{"compound": "BrCdClFK", "space_group": "Cm", "method": "LC-ωPBE", "remark": "doubtful: it includes the strain energy of another functional's geometry", "energy relative to the Pm ordering with 57% unlike pairs [meV atom⁻¹]": -0.102}